Calculated properties

According to r²SCAN with semicore states, an O atom (bonded to 1 In and 2 Ga at 1.83 to 2.22 Å) in a-InGaZnO4 at a low density of 5.53 g/cm³ (quenched structure 3, no defects) (remark: such values missed their lab check; a learned potential made the glass) has a ¹⁷O quadrupolar coupling constant C_Q of 4.64 MHz.
At the HSE06 on r²SCAN geometries level, an O atom (bonded to 4 In; 3.94 Å from the defect) at interstitial H (charge -1; as a hydroxyl; nearest metals In at 2.6 Å, In at 2.7 Å, In at 2.8 Å, In at 2.8 Å and Zn at 3.1 Å) in a-InGaZnO (In:Ga:Zn = 4:2:3) (remark: such values missed their lab check; a learned potential made the glass; it may ionize in a larger cell; metals trap two of the electrons, and in HSE06 such forms are almost never as stable as charge +1; includes a lasting rearrangement of the glass) shows a ¹⁷O quadrupolar coupling constant C_Q of 2.83 MHz.
According to LAK on r²SCAN geometries, an O atom (bonded to 1 Ga and 2 Zn; 2.32 Å from the defect) at interstitial H (charge -1; as H on metal; nearest metals In at 1.7 Å, Ga at 2.6 Å, Zn at 2.7 Å, Ga at 2.8 Å and Zn at 3.1 Å) in a-InGaZnO (In:Ga:Zn = 2:1:3) (remark: such values missed their lab check; a learned potential made the glass; usually not the lowest form at this charge; includes a lasting rearrangement of the glass) has a ¹⁷O quadrupolar coupling constant C_Q of 5.24 MHz.
At the r²SCAN level, an O atom (bonded to 1 In, 1 Ga and 2 Zn; 3.57 Å from the defect) at an O vacancy (charge 0; the missing O was bonded to 2 In and 2 Zn; nearest metals In at 1.4 Å, Zn at 1.8 Å, Zn at 2.6 Å, In at 2.6 Å and Zn at 3.1 Å) in a-InGaZnO (In:Ga:Zn = 5:1:3) (remark: such values missed their lab check; a learned potential made the glass; the sign means little, as η is near 1) shows a ¹⁷O quadrupolar coupling constant C_Q of -1.31 MHz and a quadrupolar asymmetry parameter ηQ of 0.92.
At the HSE06 on r²SCAN geometries level, an O atom (bonded to 3 In; 3.82 Å from the defect) at an O vacancy holding one H (charge +1; as H on metal; the missing O was bonded to 2 In and 1 Zn; nearest metals In at 1.8 Å, Zn at 1.9 Å, In at 2.1 Å, In at 3.3 Å and Zn at 3.4 Å) in amorphous In-Ga-Zn oxide (In:Ga:Zn = 3:1:1) (remark: such values missed their lab check; a learned potential made the glass; includes a lasting rearrangement of the glass) shows a ¹⁷O quadrupolar coupling constant C_Q of -4.35 MHz.
According to HSE06 on r²SCAN geometries, an O atom (bonded to 4 In; 3.56 Å from the defect) at interstitial H (charge -1; as H on metal; nearest metals In at 1.8 Å, In at 2.0 Å, In at 2.8 Å, In at 3.2 Å and In at 3.3 Å) in In2O3 in the amorphous state (remark: such values missed their lab check; a learned potential made the glass; usually not the lowest form at this charge; the sign means little, as η is near 1) has a ¹⁷O quadrupolar coupling constant C_Q of 1.48 MHz.
At the LAK on r²SCAN geometries level, an O atom (bonded to 2 In and 1 Ga at 1.86 to 2.20 Å) in a-InGaZnO (In:Ga:Zn = 1:3:2) (quenched structure 5, no defects) (remark: such values missed their lab check; a learned potential made the glass) shows a ¹⁷O quadrupolar coupling constant C_Q of -3.84 MHz.
According to HSE06 on r²SCAN geometries, an O atom (bonded to 1 In and 2 Ga; 3.77 Å from the defect) at an O vacancy (charge +2; the missing O was bonded to 2 In and 2 Ga; nearest metals Ga at 2.0 Å, In at 2.4 Å, In at 3.0 Å, Ga at 3.1 Å and In at 3.3 Å) in a-InGaO (In:Ga = 1:5) (remark: such values missed their lab check; a learned potential made the glass; includes a lasting rearrangement of the glass) has a ¹⁷O quadrupolar coupling constant C_Q of 5.58 MHz.